DFT results

Q³ α-cristobalite SiO2(101) surface (4.9 SiOH nm⁻²), band of the bend of OH bonded to Si (mixed with the Si-O stretch of OH bonded to Si; motion of the slab's own bonds; the higher in wavenumber of 2 such; 4 modes per cell) at the reacting site before the step O-SiMe3* + AlCl3 → O-AlCl2* + SiMe3Cl (earlier: SiMe3(NMe2) binds at O-H and loses NMe2 as HNMe2), 1.6 nm² per periodic cell / r2SCAN+rVV10 (remark: such values missed their lab check in r2SCAN+rVV10) / harmonic vibrational frequency of the band's lowest mode 964 cm-1 / maximum harmonic wavenumber among the band's modes 985 cm-1
amorphous HfO2 with 6.7 OH per nm², band of the antisymmetric deformation of CH3 bonded to Si (6 modes per cell) at the reacting site after the step O-H* + SiMe3(NMe2) → O-SiMe3* + HNMe2, 1.2 nm² cell / r2SCAN+rVV10 (remark: such values missed their lab check in r2SCAN+rVV10; one small patch, and a learned potential made the glass; the product may have lower forms) / harmonic vibrational frequency of the band's lowest mode 1435 cm-1 / maximum harmonic wavenumber among the band's modes 1465 cm-1
β-Si3N4(0001) with 6.0 NH2/nm² and 6.0 NH/nm², band of the bend of NH bonded to two Si (mixed with the antisymmetric Si-N stretch of NH bonded to two Si; the higher in wavenumber of 2 such; 2 modes per cell) at the reacting site after the step N-H* + HfCl4 → N-HfCl3* + HCl, 1.5 nm² per periodic cell / r2SCAN+rVV10 (remark: such values missed their lab check in r2SCAN+rVV10; the product may have lower forms) / harmonic vibrational frequency of the band's lowest mode 1157 cm-1 / maximum harmonic wavenumber among the band's modes 1172 cm-1
clean (110) surface of molybdenum, band of the rock of CH3 bonded to C (mixed with the C-C stretch of CH3 bonded to C; the 3rd highest in wavenumber of 3 such; 2 modes per cell) at the reacting site after the step AlMe2(OiPr) → AlMe(OiPr)* + Me*, 1.1 nm² per periodic cell / r2SCAN+rVV10 (remark: such values missed their lab check in r2SCAN+rVV10; the product may have lower forms) / harmonic vibrational frequency of the band's lowest mode 908 cm-1 / maximum harmonic wavenumber among the band's modes 938 cm-1
OH-terminated α-Al2O3(0001) with 15.3 bridging OH nm⁻², band of the bend of OH bonded to two Al (mixed with the bend of OH bonded to two Al and Mo; the 2nd highest in wavenumber of 3 such; 5 modes per cell) at the reacting site after the step O-H* + O-MoF5* → (O)2MoF4* + HF (earlier: MoF6 binds at O-H and loses F as HF), 1.4 nm² per periodic cell / r2SCAN+rVV10 (remark: such values missed their lab check in r2SCAN+rVV10; the product may have lower forms) / harmonic vibrational frequency of the band's lowest mode 864 cm-1 / maximum harmonic wavenumber among the band's modes 962 cm-1 / harmonic vibrational frequency for an electric field normal to the surface 919 cm-1 / ω_harm (E ∥ surface) 930 cm-1
p(2×2)-O on Ru(0001) at a quarter monolayer in hcp hollows, band of the rock of CH3 bonded to N (mixed with the antisymmetric N-C stretch of CH3 bonded to N; the 3rd highest in wavenumber of 3 such; 2 modes per cell) at the reacting site after the step SiMe3(NMe2) → SiMe3* + NMe2*, 1.0 nm² per periodic cell / r2SCAN+rVV10 (remark: such values missed their lab check in r2SCAN+rVV10; the product may have lower forms) / harmonic vibrational frequency of the band's lowest mode 1029 cm-1 / maximum harmonic wavenumber among the band's modes 1063 cm-1
clean (111) surface of iridium, band of the bend of IrH bonded to 9 Ir (2 modes per cell) at the reacting site after the step OH* → O* + H* (earlier: OH is adsorbed alone), 1.0 nm² per periodic cell / r2SCAN+rVV10 (remark: such values missed their lab check in r2SCAN+rVV10; the product may have lower forms) / harmonic vibrational frequency of the band's lowest mode 419 cm-1 / maximum harmonic wavenumber among the band's modes 429 cm-1
clean (110) surface of tungsten, band of the antisymmetric C-H stretch of CH3 bonded to C (2 modes per cell) at the reacting site after the step EtSH → SEt* + H* (EtSH dissociates at a bond to H), 1.1 nm² per periodic cell / r2SCAN+rVV10 (remark: such values missed their lab check in r2SCAN+rVV10; the product may have lower forms) / harmonic vibrational frequency of the band's lowest mode 3089 cm-1 / maximum harmonic wavenumber among the band's modes 3093 cm-1